Formula & Case & Functional & Remark & E(+2/+1) − E_V in terms of the 4H-SiC valence band edge [eV] \\
\hline
an O vacancy near the interface of nitrided SiO2 on 4H-SiC(11-20) & 2.6 Å into the amorphous SiO2 from interface 1, at a site bonded to 2 Si & r2SCAN meta-GGA & one site in one model; a metastable level in HSE06; its rebonding leaves an atom further out short of a bond; not converged with the cell's size; a charge may be bound only by the small cell; the same calculation in HSE06 missed its lab check & 0.47 \\